Formula  Symmetry  System  Functional  Remark  Result
GeZr₂TiO₈  C2/m  at the lattice parameters of HfZr₂TiO₈  GGA-PBEsol  -  hole mass (harmonic mean over directions) 1.952 m_e
NbVLi₂O₆  P4/m  -  GGA-PBE  doubtful  hole mass (harmonic mean over directions) 1.886 m_e
TiSi₂O₆  C2  uniaxial strain ε = -2% along [010]  LAK  -  hole mass (harmonic mean over directions) 2.742 m_e; energy relative to the unstrained cell 1.573 meV/atom; uniaxial stress, positive in tension -1.268 GPa
TiSc₂SrO₆  R32  -  r2SCAN meta-GGA  doubtful  hole mass (harmonic mean over directions) 1.624 m_e